Simulation summary

When BaGa2O4 (P63, #173) is calculated with a photodiode's simulation (drift-diffusion, with HSE06's gap and AMSET on r2SCAN's bands), the bandwidth-efficiency product (BEP) is 0.00 GHz and the photodiode quantum efficiency (QE) at 266 nm is 0.00 %.

When Ba6ZrO8 (Fm-3m) is calculated with DFT-r2SCAN, the r2SCAN Boltzmann-transport lattice thermal conductivity κl along the best-conducting direction at 300 K is 1.80 W/m-K.

We ran rev-vdW-DF2 on ZnMoN2 (R3m, #160) and found that its formation energy per atom is -0.43 eV/atom.

When Ti3Ni20P6 (R3m) is calculated with DFT-r2SCAN, the charge-current spin polarization Pj (majority spin positive) is 25 %, the minimum plasma energy ħω_p over all directions is 1.23 eV, the ωp (maximum over directions) is 1.44 eV, the resistivity–mean free path product is 33.4 10⁻¹⁶ Ω m², the best-axis ρλ product is 28.4 10⁻¹⁶ Ω m² and the ρλ along the worst axis is 36.7 10⁻¹⁶ Ω m².